Simulation summary

At the HSE06 ΔSCF on r²SCAN+rVV10 geometries level, a surface Zr atom (bonded to 6 O, and to N of the adsorbate; 1.5 Å below the adsorbate-free surface's top heavy atom; one of 2 alike) beside the adsorbed product of the step O-Zr(NMe2)3* + O3 → O-Zr(NMe2)2(NMeCH2-OOOH)* (earlier: Zr(NMe2)4 binds at O-H and loses NMe2 as HNMe2) on hydroxylated (-111) surface of monoclinic ZrO2 with 4.5 bridging OH groups per nm² (coverage 0.75 per nm²) (remark: its lab check passed, but had no case like this; its calibration, in a metal, may not carry over; the product may have lower forms; less sure for a transition metal in a compound) shows a Zr 3d5/2 binding energy (referenced to the vacuum level of the adsorbate-free surface, calibrated to one measured line) of 186.08 eV.